[r²SCANh, of the electrons alone, at long wavelengths] Ga2Te3 (Cc): optical birefringence = 0.118, refraction index = 2.968
[r²SCAN, of the electrons alone, at long wavelengths] stannite-type SnZnAg2S4: optical birefringence = 0.063, refraction index = 2.632
[r²SCANh, of the electrons alone, at long wavelengths] ZnLi2SiSe4 (I-4): optical birefringence = 0.063, refraction index = 2.207
[r²SCAN, of the electrons alone, at long wavelengths] As2Te2Se (R-3m): optical birefringence = 2.167, refraction index = 5.735
[r²SCANh, of the electrons alone, at long wavelengths] Nb2Sr5O10 (Cmc21): optical birefringence = 0.050, refraction index = 1.893
[B3LYP, of the electrons alone, at long wavelengths] hexagonal GaInO3 (P63/mmc): optical birefringence = 0.029, refraction index = 1.984
[HSE06+D3, of the electrons alone, at long wavelengths] PtS2 (P-3m1): optical birefringence = 1.069, refraction index = 4.072
[r²SCAN, of the electrons alone, at long wavelengths] orthorhombic MgGeN2 (Pna21): optical birefringence = 0.044, refraction index = 2.154
[HSE06, on the structure from r²SCAN+U, of the electrons alone, at long wavelengths] Ni4MgO8 (R-3m): optical birefringence = 1.106, refraction index = 2.570
[r²SCANh, of the electrons alone, at long wavelengths] HfB2O5 (P21/c): optical birefringence = 0.024, refraction index = 1.913
[HSEsol, of the electrons alone, at long wavelengths] In2AlN3 (Cmc21): optical birefringence = 0.023, refraction index = 2.361
[r²SCANh, of the electrons alone, at long wavelengths] Ti4Ca3RaO12 (P4/mmm): optical birefringence = 0.006, refraction index = 2.301
[r²SCAN, of the electrons alone, at long wavelengths] defect chalcopyrite CdIn2Te4 (I-4): optical birefringence = 0.014, refraction index = 2.865
[HSE06, on the structure from r²SCAN+U, of the electrons alone, at long wavelengths] WNiSrBaO6 (F-43m): optical birefringence = 0.000, refraction index = 2.106
[HSE06, of the electrons alone, at long wavelengths] Zr12Li2O25 (P1): optical birefringence = 0.163, refraction index = 1.849
[r²SCANh, of the electrons alone, at long wavelengths] Ga2GeSe (I-42d): optical birefringence = 0.079, refraction index = 3.350